Computed values

formula; symmetry; functional; enthalpy of mixing ΔH_mix from the Cm end members Cd2SSe and Zn2SSe [meV atom⁻¹]
ZnCdSSe; Cm; vdW-DF2; 8.860